crystal  space group  case  functional  theoretical VBM–CBM gap [eV]
La2Zr2O7  C2/m, monoclinic  lattice parameters set to Y2Zr2O7 values  DD-RSH-CAM  6.89
RuCu3Al4  P4/mmm, tetragonal  -  DFT (LDA)  0.00